tetragonal Cu1 Pt2 Zn5 (I4/mmm, #139) by r2SCAN => ΔE_f -0.38 eV per atom
quaternary Heusler CrFeCoGa (F-43m, #216) by r2SCAN => ΔE_f 0.13 eV per atom
Ga2SeSTe (Cc) by r2SCAN => ΔE_f -0.67 eV per atom
tetragonal In2 Ni2 Sb1 Sn1 (P-4m2, #115) by rVV10 => ΔE_f -0.11 eV per atom
rhombohedral Ca2 P1 Rh3 (R-3m, #166) by HSE06 => ΔE_f -0.86 eV per atom
LaCuGe3 (I4mm) by LDA => ΔE_f -0.48 eV per atom
orthorhombic F2 H5 N1 (Imm2, #44) by PBEsol+D3(BJ) => ΔE_f -1.32 eV per atom [experiment: F2 H5 N1 (orthorhombic, Pmna): formation enthalpy -807 kJ/mol (298 K)]
ZnCdO4 (P21/c) by optPBE-vdW => ΔE_f -0.82 eV per atom